Within r2SCAN, the orthorhombic ReRu2Ir(110) surface in No. 63 is found to have a workfunction of 4.91 eV.

Ni29Al5P5 in P4mm was studied in r2SCAN, where its formation energy equals -0.47 eV atom⁻¹.

orthorhombic Ca2NiO4 in No. 64 was studied in r2SCAN, where its elastic shear modulus equals 61 GPa and its modulus of elasticity in tension equals 161 GPa.

Within r2SCAN, tetragonal TlAlAs2 in No. 122 is found to have a net magnetization of 0.00 Bohr magnetons per atom.

ZnBe3Te4 in P-43m was studied in r2SCAN+rVV10, where its particle elongation (Gibbs–Wulff construction) equals 1, its Wulff shape flatness equals 1, its Wulff area ratio A_{hkl}/A_total for the dominant form equals 100 %, its surface energy weighted by Wulff facet area fractions equals 0.53 J m⁻², its nanoparticle formation energy (size 5 nm) equals -0.359 eV atom⁻¹ and its degree of sphericity of the equilibrium crystal habit equals 0.90.

Within r2SCAN, orthorhombic Tm2TiO5 in No. 62 (remark: 4f moments left out) is found to have a net magnetization of 0.00 Bohr magnetons per atom.

Within HSE06, trigonal Li2Sr3GeSe2 in No. 164 is found to have a calculated minimum vertical gap between the valence and conduction bands of 0.38 eV and a calculated fundamental gap including spin–orbit effects of 0.00 eV.

Within r2SCAN+rVV10, orthorhombic BiIn2O3F3 in No. 18 is found to have an elastic shear modulus of 33 GPa and a modulus of elasticity in tension of 91 GPa.

rhombohedral CaPtGe2Te6 in No. 166 was studied in r2SCAN, where its formation energy equals -0.44 eV atom⁻¹.

Within HSE06, cubic TlSbO3 in No. 227 is found to have a calculated band gap of 0.75 eV.

Within r2SCAN+rVV10, triclinic Mg2FeRu(P2O7)2 in No. 2 (remark: the magnetic order is undecided) is found to have a max. atomic moment of 3.32 μB, a saturation magnetization of 0.00 T and an energy advantage of parallel spin alignment over the best alternative arrangement of -1 meV per magnetic atom.

cubic BaSrPdTiO6 in No. 216 was studied in r2SCAN+rVV10, where its formation energy equals -2.58 eV atom⁻¹.

Within r2SCAN+U, rhombohedral Rh2Mo3O12 in No. 148 is found to have a D_calc of 3.99 g/cm³.

Within r2SCAN, Zr6IrGa2 in P-62m is found to have a V/N of 20.5 Å³ per atom.

Within r2SCANh, trigonal Ge4Si4B9As8N9 in No. 156 is found to have a net magnetization of 0.00 Bohr magnetons per atom.

Within r2SCAN, Na3TaO4 in P4122 is found to have a K_0 of 78 GPa.